Simulation summary

When a (10-10)-oriented Y<sub>3</sub>PtAl<sub>3</sub>Si<sub>2</sub> surface in P-62m, no. 189 (5.9 Å thick) is calculated with DFT (PBEsol), the theoretical E<sub>gap</sub> is 0.00 eV.